With r²SCAN, we obtain for Al<sub>5</sub>Y (space group P6<sub>3</sub>22) a bulk elastic modulus of 84 GPa.
With r²SCAN, we obtain for Al<sub>2</sub>NbHf<sub>3</sub>C<sub>2</sub> (space group P3m1) a total DOS at the Fermi energy calculated with SOC of 0.30 per eV per atom and an E<sub>coh</sub> (SOC) of 6.58 eV atom⁻¹.